{"compound": "Hf2Se3", "space_group": "R-3", "system": "neutral H interstitial, 30-atom cell, Se-rich", "method": "GGA-PBEsol", "defect formation energy [eV]": 0.2}
{"compound": "(110)-oriented tetragonal Co2 Fe3 Pd1 surface", "space_group": "P4/mmm", "system": "7.7 Å film", "method": "r²SCAN", "specific surface energy [J m⁻²]": 2.3}
{"compound": "rhombohedral calcium titanium trioxide", "space_group": "R-3", "system": "neutral O vacancy, 40-atom cell, from the pure elements", "method": "r²SCAN", "defect formation energy [eV]": 6.2}
{"compound": "monoclinic Hf3 S4 Se4 Ti1", "space_group": "Pm", "system": "two-dimensional structure, 2 layers", "method": "HSE06+D3", "nearest-neighbor distance averaged over all atoms [angstrom]": 2.531, "thickness excluding van der Waals radii [angstrom]": 9.536, "mean layer spacing [angstrom]": 6.230}
{"compound": "TaZn7", "space_group": "Fm-3m", "system": "In substituting for Zn (next to 12 Zn), 1 in 28", "method": "HSE06", "D(E) averaged from about 0.4 eV below to about 0.4 eV above EF [states/eV per atom]": 0.258}
{"compound": "Cs2AgAuBr5Cl", "space_group": "Fmm2", "method": "LDA", "remark": "doubtful: it includes the strain energy of another functional's geometry", "enthalpy of formation [eV per atom]": -1.2}
{"compound": "tetragonal Co1 Mo2 Ni1", "space_group": "I4/mmm", "system": "neutral Co vacancy, 32-atom cell", "method": "GGA-PBEsol", "D(E) averaged from about 0.4 eV below to about 0.4 eV above EF [states/eV per atom]": 0.894, "DOS spin polarization near EF [%]": 3.67, "cell spin magnetic moment [μ_B]": 2.499, "largest single-site spin moment (m_max) [μ_B]": 0.393}
{"compound": "orthorhombic dicadmium stannate", "space_group": "Pbam", "system": "Se at the O position (5-fold site), 1 in 16", "method": "optPBE-vdW", "computed energy gap between occupied and unoccupied states [eV]": 0.000}
{"compound": "orthorhombic iron monoboride", "space_group": "Cmcm", "system": "Ni at the Fe position, 1 in 12", "method": "AM05", "D(E) averaged from about 0.4 eV below to about 0.4 eV above EF [states/eV per atom]": 0.756, "DOS spin polarization near EF [%]": -45.66}
{"compound": "(010)-oriented monoclinic Cs2 Pb1 Sn2 Te4 surface", "space_group": "C2/m", "system": "4.4 Å film", "method": "HSE06", "VBM depth below vacuum [eV]": 4.8}
{"compound": "trigonal Al3 Cu8 Ru1", "space_group": "P3m1", "system": "neutral Al vacancy (next to 13 Cu and 1 Ru), 48-atom cell", "method": "HSEsol", "D(E) averaged from about 0.4 eV below to about 0.4 eV above EF [states/eV per atom]": 0.256}
{"compound": "PtPdZn4", "system": "(100) film, about 8 Å thick (on the ordered crystal's own axes), with Cd for the outermost Zn", "method": "LDA (VWN)", "computed energy gap [eV]": 0.0}
{"compound": "orthorhombic Ge2 Hf1 Ti2 Zr1", "space_group": "Fmm2", "method": "SG4", "D(E) averaged from about 0.4 eV below to about 0.4 eV above EF [states/eV per atom]": 0.925}
{"compound": "tetragonal Ga2 Mg1 Nb1", "space_group": "P4/mmm", "system": "neutral Mg vacancy, 32-atom cell, from the pure elements", "method": "GGA-PBEsol", "defect formation energy [eV]": 0.5}
{"compound": "(010)-oriented orthorhombic Ag2 Pd3 Sn1 surface", "space_group": "Cmmm", "system": "12.3 Å film", "method": "MGGAC", "workfunction [eV]": 4.4}
{"compound": "(110)-oriented tetragonal Hf4 Mo1 Pd1 surface", "space_group": "P4/mmm", "system": "9.4 Å film", "method": "r2SCAN+SOC", "D(E) averaged from about 0.2 eV below to about 0.2 eV above EF [states/eV per atom]": 1.117}
{"compound": "1T-PtSe2", "space_group": "P-3m1", "system": "Fe substituting for Pt, 1 in 9", "method": "rev-vdW-DF2", "D(E) averaged from about 0.4 eV below to about 0.4 eV above EF [states/eV per atom]": 0.355, "DOS spin polarization near EF [%]": -19.51, "cell spin magnetic moment [μ_B]": 0.658, "largest single-site spin moment (m_max) [μ_B]": 0.625}
{"compound": "(001)-oriented tetragonal Na4 O5 U1 surface", "space_group": "I4/m", "system": "6.9 Å film", "method": "GGA-PBEsol", "electron affinity (EA) [eV]": 2.2}
{"compound": "rhombohedral Cu2 Ge2 Ni3", "space_group": "R-3m", "system": "neutral H interstitial, 28-atom cell, from the pure elements", "method": "SOGGA", "remark": "doubtful: it includes the strain energy of another functional's geometry", "defect formation energy [eV]": 0.2}
{"compound": "trigonal Ag5 Au3 Pd1 Sn3", "space_group": "P3m1", "system": "Cu at the Pd position, 1 in 4", "method": "r²SCAN", "D(E) averaged from about 0.4 eV below to about 0.4 eV above EF [states/eV per atom]": 0.323}
{"compound": "orthorhombic Mo1 Si4 Ta7", "space_group": "Immm", "system": "close pair", "method": "r2SCAN+SOC", "D(E) averaged from about 0.4 eV below to about 0.4 eV above EF [states/eV per atom]": 0.545, "E(pair) − E(isolated defects) [eV]": 0.110}
{"compound": "Ag2Zn3Ga2", "space_group": "C2/m", "system": "(100) surface, 17.3 Å film", "method": "GGA-PBEsol", "D(E) averaged from about 0.2 eV below to about 0.2 eV above EF [states/eV per atom]": 0.330}
{"compound": "beta-molybdenum digermanide", "system": "Ta at the Mo position, 1 in 9", "method": "GGA-PBEsol", "ΔE_sub [eV]": 0.0}
{"compound": "Mg3Pt2PdGa3", "space_group": "P31m", "system": "neutral Ga vacancy, 27-atom cell", "method": "rVV10", "D(E) averaged from about 0.4 eV below to about 0.4 eV above EF [states/eV per atom]": 0.343}